Computed values

| compound | symmetry | case | method | remark | result |
|---|---|---|---|---|---|
| the gas-phase ion-pair formation e⁻ + AlI3 → AlI2⁺ + I⁻ + e⁻ | - | - | ωB97M-V//ωB97X-D3(BJ) | not checked against measurements | thermodynamic energy threshold E_thr at 0 K 7.53 eV |
| α-Al2O3 | R-3c | C on Al's site next to N on O's site, charge +1, spin 1/2, about C1 symmetry, nucleus: O with 4 Al at 1.84 to 2.03 Å, 2.79 Å from the atom with the most spin | DFT-HSE06 | this charge is never the stable one | ¹⁷O A_iso -3.67 MHz; electron–nuclear dipolar coupling constant T for ¹⁷O (A∥ = A_iso + 2T) -3.84 MHz; nuclear quadrupole coupling constant of ¹⁷O 2.60 MHz; EFG asymmetry parameter η 0.51; site spin magnetisation (Voronoi-cell integration) 0.021 electrons; spin-up minus spin-down s occupation in the atom's PAW sphere 0.001 electrons |
| gaseous ReBr2 | - | - | PBE0-D3(BJ) | - | molecular dipole moment 0.00 D; energy of the highest-lying occupied molecular orbital -7.07 eV; computed HOMO-LUMO energy gap 3.43 eV; zero-point vibrational energy (ZPVE) 3.5 kJ mol⁻¹; S°(298 K) 323 J/(mol K); harmonic frequency of the strongest IR band 281 cm⁻¹ |
| a shorted capacitor of tetragonal (P4mm) PbTiO3 (001) between Rh-ended RhAl(001) electrodes | - | 16 cation planes thick, ending in TiO2 below and PbO above, CsCl-type RhAl strained to fit the film, abrupt single-domain model, polarized toward the top interface | r2SCAN+rVV10 | the same calculation in HSE06 missed its lab check; the electrode is strained by up to 7.8% | electron injection barrier at the electrode from which the polarization points away 0.98 eV; electron barrier height for polarization directed toward the interface 0.70 eV; p-type SBH (polarization away from the interface) 1.05 eV; p-type SBH (polarization into the interface) 1.33 eV |